DFT results

Compound  Space group  Theory  Remark  Formation enthalpy [eV per atom]  observed
Zn₇S₅Se₂  #160  DFT-PBEsol  -  -0.8  -
Al₂InNSb₂  #119  DFT-PBE  -  0.0  -
rutile SnO2  P42/mnm  DFT-PBEsol  -  -1.8  formation enthalpy = -138.8 kcal/mol (rutile)
Ru4HfZrSi4  P4/mmm  BLYP  -  -0.6  -
Mo₆BC₃  #38  PET-OMAD-S (machine-learned potential)  -  0.0  -
La3Au4  R-3  DFT-PBEsol  -  -0.8  -
Pb₃SSeTe  #156  DFT (LDA)  -  -0.6  -
LuGa₂AlO₆ (lutetium gallium aluminum oxide)  #146  MACE-MPA-0 (machine-learned potential)  -  -2.7  -
Cu-In compound Cu₂In₅  #139  DFT-PBEsol  doubtful: it includes the strain energy of another functional's geometry  0.1  -
ordered Cd₀.₅Zn₀.₅O  #123  rev-vdW-DF2  -  -1.1  -
HgMnSSe  P3m1  WC  not the ground state  -0.3  -
CdZnSSe  P3m1  rSCAN  -  -0.8  -
Fe-Ni compound Fe₅Ni  #12  PET-OMat-S (machine-learned potential)  -  0.0  -
D022 titanium trialuminide  -  DFT-PBEsol  -  -0.4  formation enthalpy = -145.2 kJ/mol (from fcc Al and alpha-Ti)
Ti-Ag compound TiAg₃  #221  DFT-PBE  -  0.2  -
Ru₂Co₂PdSi₁₀ (ruthenium cobalt palladium silicide)  #160  DFT-PBEsol  -  -0.4  -
Eu₃Pd₂₀As₆ (europium palladium arsenide)  #225  PBE+U  -  -0.5  -
SnCdSeTe  P4mm  DFT-PBEsol  -  -0.4  -
Mo₆GaSb (molybdenum gallium antimonide)  #200  vdW-DF2  doubtful: it includes the strain energy of another functional's geometry  0.2  -
ordered Cd₀.₈₇₅Hg₀.₁₂₅S  #8  SevenNet-0 (machine-learned potential)  -  -0.6  -
ZnPbSTe  #59  PW91  doubtful: it includes the strain energy of another functional's geometry  -0.3  -
K₄P₃Br₃  #8  DFT-PBE  -  -0.9  -
Sr₂SnFeO₆ (strontium tin iron oxide)  #225  DFT-PBEsol  -  -2.1  -
Li2AuCl3  P-3m1  DFT-PBEsol  -  -1.2  -
ordered Hf₀.₅Zr₀.₅GeO₄  #82  DFT-r2SCAN  -  -2.9  -
orthorhombic calcium fluoride  -  DFT-PBEsol  -  -3.9  CaF2 (fluorite, Fm-3m): formation enthalpy = -1215 kJ/mol (298 K)
Co₃Ni₂Si₁₀ (cobalt nickel silicide)  #166  DFT-PBE  -  -0.4  -
LaLuSc₂O₆ (lanthanum lutetium scandium oxide)  #146  DFT-PBEsol  -  -3.5  -
Sr-Ni-Au-Ga compound SrNi₂AuGa  #129  DFT-PBE  -  -0.3  -
SrMgSi (strontium magnesium silicide)  #129  DFT-PBEsol  -  -0.4  -
MoSbI  #187  DFT-r2SCAN  doubtful: it includes the strain energy of another functional's geometry  0.3  -
Fe-Ru compound FeRu  #129  MACE-MPA-0 (machine-learned potential)  -  0.1  -